Calculated properties

r2SCAN+rVV10 run on Na₅P₃O₁₀·6H₂O (P1̄, no. 2) finished: electron mass within layers = 0.54 m_e, electron density of states mass = 0.54 m_e, effective density of conduction states at 300 K = 9.9e+18 per cm³, distance to the next conduction band = 1.41 eV, hole density of states mass = 25 m_e, effective density of valence states at 300 K = 3e+21 per cm³
r2SCAN+rVV10 run on I6 In1 Rh1 (C2, no. 5) finished: electron mass within layers = 1.7 m_e, electron density of states mass = 3.3 m_e, effective density of conduction states at 300 K = 1.5e+20 per cm³, distance to the next conduction band = 0.13 eV, hole mass = 2.0 m_e, hole mass within layers = 2.7 m_e
r2SCAN+rVV10 run on Cl1 Cu1 Hg1 S1 (Pmma, no. 51) finished: electron mass within layers = 0.41 m_e, electron density of states mass = 0.39 m_e, effective density of conduction states at 300 K = 6.2e+18 per cm³, distance to the next conduction band = 0.70 eV, hole mass = 1.1 m_e, hole mass within layers = 0.76 m_e
r2SCAN+rVV10 run on CaSnCl4 (C2/m) finished: electron mass within layers = 0.69 m_e, electron density of states mass = 1.4 m_e, effective density of conduction states at 300 K = 4e+19 per cm³, distance to the next conduction band = 0.99 eV, hole mass = 1.3 m_e, hole mass within layers = 1.0 m_e
r2SCAN+U+rVV10 run on CoHPO3·H2O (Pca21) finished: electron mass within layers = 12 m_e, electron density of states mass = 13 m_e, effective density of conduction states at 300 K = 1.2e+21 per cm³, distance to the next conduction band of its spin = 0.00 eV, hole mass = 6.6 m_e, hole mass within layers = 4.4 m_e
r2SCAN+U+rVV10 run on PbV(OH)2F3 (P-1) finished: electron mass within layers = 42 m_e, electron density of states mass = 22 m_e, effective density of conduction states at 300 K = 2.7e+21 per cm³, distance to the next conduction band of its spin = 0.00 eV, hole mass = 9.8 m_e, hole mass within layers = 6.7 m_e
r2SCAN+rVV10 run on As1 P5 (Cm, no. 8) finished: electron mass within layers = 0.32 m_e, electron density of states mass = 0.58 m_e, effective density of conduction states at 300 K = 1.1e+19 per cm³, distance to the next conduction band = 0.73 eV, hole mass = 0.41 m_e, hole mass within layers = 0.39 m_e
r2SCAN+rVV10 run on ScInCl6 (C2) finished: electron mass within layers = 2.1 m_e, electron density of states mass = 4.6 m_e, effective density of conduction states at 300 K = 2.5e+20 per cm³, distance to the next conduction band = 0.48 eV, hole mass = 2.9 m_e, hole mass within layers = 5.4 m_e